Computed values

According to PBE0, Sr3ZrSn2O9 (P-3m1, trigonal) has a calculated smallest valence-to-conduction band gap at the same k-point of 5.497 eV. At the PET-MAD-S 1.6 (machine-learned potential) level, W3Mo5N8 (Cm, monoclinic) (under biaxial strain of -2% in the (001) plane) shows an average volume per atom of 9.9 Å³/atom. According to optB86b-vdW, a freestanding sheet of PbPS3 has a hole conductivity effective mass (directional harmonic mean) of 4.913 m_e. According to PET-OMat-S (machine-learned potential), TaMo2Si6 (C222) (remark: without LO-TO splitting) has an ω_max(Γ) of 417 cm-1.